At the ωB97M-V/SMD//B3LYP-D4 with no outer waters level, the [Cd(C<sub>2</sub>H<sub>7</sub>NO)(H<sub>2</sub>O)<sub>4</sub>]2+ cation in aqueous media (octahedral, singlet, ligand bound by 1 alcohol OH and 1 amine N, protonated at coordinated alcohol O; ligand, in any protonation state: ethanolamine) shows a Wiberg bond order from Cd to the ligand's amine N of 0.20, a Wiberg bond order from Cd to the ligand's alcohol OH of 0.08, a lowest Wiberg bond order from Cd to water of 0.09 and a highest Wiberg bond order from Cd to water of 0.11.